Within r²SCAN, Sc2Rh2Au (No. 127) is found to have a mean Bader charge (Sc) of 1.61 e, a mean Bader charge (Rh) of -1.19 e and a mean Bader charge (Au) of -0.84 e.